DFT results

Task: estimate the DFT-r2SCAN result for NbAg in P4/mmm (with the lattice vectors of NbRu) (remark: doubtful).
Answer: mean magnitude of the group velocity on the Fermi surface 3.748 10⁵ m/s

Task: estimate the vdW-DF2 result for elpasolite cesium sodium indium chloride.
Answer: modulus of rigidity (Hill average) 12.48 GPa, Hill-averaged Young's modulus 31.76 GPa, C11 43.85 GPa, C12 13.06 GPa and C44 10.84 GPa

Q: What does HSE06+D3(BJ) give for γ-copper(I) bromide?
A: The computed Eg (direct) is 2.130 eV.
As measured, it has a band gap of 2.91 eV (γ, 298 K, direct).

Task: estimate the PET-OMAD-S (machine-learned potential) result for wurtzite gallium nitride.
Answer: formation energy -0.61 eV atom⁻¹
In experiments on it, the formation enthalpy is -160 kJ/mol.

Q: What does DFT-PBE give for NbMoO₅ in Amm2 ((010)-plane biaxial strain: +2%)?
A: The electronic DOS in a window of about ±0.2 eV centered on the Fermi energy is 0.332 states/eV per atom.

Q: What does DFT-PBE give for Ba₂CuTlO₅ in P4/mmm (+3% biaxial strain in (001), no Poisson relaxation)?
A: The ⟨dNN⟩ is 2.271 Å, the minimum distance from Ba to its nearest neighbors is 2.758 Å and the first-shell Ba bond distance (max.) is 2.913 Å.

Task: estimate the rVV10 result for ordered Sn₀.₅Ge₀.₅S in Pmc2₁ (with the lattice vectors of SnGeSe₂).
Answer: computed band gap 1.38 eV

Q: What does DFT-r2SCAN give for Fe₂SbTe in P6̄m2 (uniaxial strain ε = -0.8% along [0001])?
A: The computed band gap is 0.00 eV.